Computed values

At the DFT (r2SCAN) level, PuMg₂ intermetallic in No. 227 (remark: doubtful) shows a lowest ω_opt(Γ) (< 0 if imaginary) of 41.18 cm-1.
According to hybrid DFT (HSE06), SrTa₂O₆ (strontium metatantalate) in No. 12 ((100) in-plane biaxial strain of +1.5%) has a calculated lowest direct band-gap energy E_dir of 5.679 eV, a directionally averaged hole effective mass (harmonic mean) of 1.273 m₀, an energy relative to the unstrained structure of 3.786 meV/atom and an average in-plane normal stress (+ tensile, − compressive) of 2.897 GPa. When unstrained SrTa2O6 (orthorhombic, Pnma) is measured, the band gap is 4.4 eV.
At the vdW-DF3-opt2 level, GeLi₂Se₃ in No. 8 shows a calculated energy band gap of 0.0 eV.
At the DFT (r2SCAN) level, double perovskite GeLa₂MgO₆ ((0001) in-plane biaxial strain of -2%) shows a CBM effective mass of 1.22 m₀.
At the vdW-DF3-opt2 level, MgTaRuAu intermetallic in No. 216 shows a formation enthalpy of -0.1 eV per atom.
At the rSCAN level, VZnBi in I4/mmm (remark: doubtful: the average over energy may be far from the value at the Fermi level itself, and can even change the other way) shows a N(E) within ~0.2 eV of EF of 0.653 states/eV per atom.
According to hybrid DFT (HSE06), Cs₂K₂PSb₃Zn₄ in No. 8 (under uniaxial strain of +2.4% in the [001] direction) has a largest Cs–ligand distance in the first coordination shell of 4.598 Å and a mean strain normal to the load axis of -0.418 %.
According to DFT (r2SCAN), Sc2PdSi2 in C2/m (+2.4% uniaxial strain along [001]) has a calculated energy band gap of 0.0 eV.